Computed values

[r²SCAN+rVV10] F-43m GaSb(111)A on R-3 BiI3(01-12): work of separation = 0.649 J m⁻², closest atomic contact across the interface = 2.60 Å, interfacial dipole shift = -0.273 eV
[r²SCAN+rVV10] Bi2S3(100) covered by RbLaO2(10-14): work of separation = 0.480 J m⁻², closest atomic contact across the interface = 2.17 Å, interfacial dipole shift = -1.85 eV
[r²SCAN+rVV10 with HSE06 band edges] 1L-MgCl2/1L-MoSi2N4 (remark: this method failed a lab check: barrier for holes): band offset VBM(bottom layer) − VBM(top layer) = 3.26 eV
[r²SCAN+rVV10 with HSE06 band edges] I4/mcm Mo5Si3(100) on Fd-3m C(100), fit 2 (remark: this method failed a lab check: a barrier's change between two metals on one substrate): n-type barrier height = 4.38 eV, p-type barrier height = 0.924 eV
[r²SCAN+rVV10] TiSi2(010) (Fddd) covered by Nb(110), lattice match 4: work of separation = 4.10 J m⁻², closest atomic contact across the interface = 2.51 Å, work function of the film minus that of the substrate = 0.191 eV
[r²SCAN+rVV10] cubic HfO2(111) covered by TiN(100) (remark: this method failed a lab check: work of separation): work of separation = 1.40 J m⁻²
[r²SCAN+rVV10] Fm-3m Al(110) on P63/mcm Hf5Al3N(10-10): work of separation = 2.81 J m⁻², closest atomic contact across the interface = 2.61 Å, work function of the film minus that of the substrate = -0.490 eV
[r²SCAN+rVV10] Ir2P(100) covered by MgB2(10-11): work of separation = 5.03 J m⁻², closest atomic contact across the interface = 2.00 Å, work function of the film minus that of the substrate = -1.53 eV
[r2SCAN] anti-Ruddlesden–Popper Ca4As2O in I4/mmm, No. 139: net magnetic moment μ = 0.00 μB per atom
[HSE06 with spin–orbit coupling] junction between AlxGa1−xN (x = 0.5) and In0.25Al0.625Ga0.125N, strained to GaN (10−10) (remark: this method failed a lab check: barrier for holes): band offset VBM(first layer) − VBM(second layer) = -0.104 eV
[r²SCAN+rVV10] NdRhO3(100) covered by Pt(110) (remark: this method failed a lab check: work of separation): work of separation = 2.68 J m⁻²
[r²SCAN+rVV10 with HSE06 band edges] Pt(001) on Ca-ended CaSnO3(010) (orthorhombic perovskite structure): n-type barrier height = 1.31 eV